First-principles data

PBEsol predicts that C2GaMgV4 in P-6m2 has an incompressibility of 151 GPa.
PBEsol predicts that AgBa2 in Amm2 has an incompressibility of 17 GPa.
PBEsol gives Au4Bi3Ge4Sb in P3m1 an incompressibility of 66 GPa.
r2SCAN gives ordered Mo0.25W0.75C in Cm an incompressibility of 194 GPa.
PET-MAD-S 1.6 (machine-learned potential) gives HfO4Zn2 in Pbam an incompressibility of 172 GPa.
PET-MAD-S 1.6 (machine-learned potential) gives ordered Mg0.5Cd0.5O in Pmmn an incompressibility of 148 GPa.
MACE-MPA-0 (machine-learned potential) gives Sc2NiIn in P4/mmm an incompressibility of 80 GPa.
PET-OMAD-S (machine-learned potential) predicts that Mg3Pd2Sc3Si in P-62m (remark: doubtful: it relaxed to a cell whose proportions differ from the given one's by over 8%) has an incompressibility of 80 GPa.